Simulation summary

compound	system	method	remark	result
single gas-phase pair of neutral Sc and As atoms	different orbitals for different spins, lowest state found	scalar-relativistic r²SCAN	-	mean-square total spin ⟨S²⟩ at a distance of 0.6 Å 2.01; mean-square total spin ⟨S²⟩ at a distance of 0.7 Å 2.01; mean-square total spin ⟨S²⟩ at a distance of 0.8 Å 2.01; mean-square total spin ⟨S²⟩ at a distance of 0.9 Å 2.01; mean-square total spin ⟨S²⟩ at a distance of 1 Å 2.01; mean-square total spin ⟨S²⟩ at a distance of 1.1 Å 2.00
a-Ga-Zn-O (cation ratio Ga:Zn = 5:1)	Ga atom (neighbours O at 1.83, 1.84, 1.85 and 1.91 Å; H at 1.94 Å; nearest metal Zn at 2.90 Å; 1.94 Å from the defect) at interstitial H (charge 0; as H on metal; nearest metals Zn at 1.9 Å, Ga at 1.9 Å, Ga at 2.2 Å, Ga at 2.9 Å and Zn at 2.9 Å)	LAK on r²SCAN geometries	a learned potential made the glass; this form is never the stable one in HSE06	spin-up minus spin-down s-electron count in the atomic PAW sphere -0.004 electrons; p-orbital spin population in the atom's PAW sphere 0.000 electrons; d contribution to the atomic spin moment inside the PAW sphere 0.013 electrons
β-Si<sub>3</sub>N<sub>4</sub>(0001) with surface group densities of 6.0 nm⁻² for NH<sub>2</sub> and 6.0 nm⁻² for NH	etch step (*N)SiF3 + H2(g) → *NH + SiHF3(g) (H2 breaking the last Si-N back bond; once the site has reacted with 2 HF; the site also has a dative bond), simulation cell of 1.50 nm²	HSE06-D3(BJ)//r²SCAN+rVV10	the reference surface relaxed to a lower form	calculated E<sub>g</sub> of the thin slab before reaction, surface states included 4.61 eV; E<sub>HOMO</sub> − E<sub>vac</sub> of the slab before reaction -5.58 eV; LUMO level of the slab before the etch step (E<sub>vac</sub> = 0) -0.98 eV; calculated HOMO–LUMO gap of the thin slab at the transition state, including surface states 4.77 eV; calculated electronic gap of the thin product slab (surface states included, no gas-phase products present) 4.16 eV; position of the slab's highest occupied electronic level after the step and loss of any gaseous product (vacuum level set to zero) -4.89 eV
gaseous IrH(chd)	name: (1,3-cyclohexadiene)hydridoiridium	ωB97X-D3(BJ)	-	zero-point energy 3.620 eV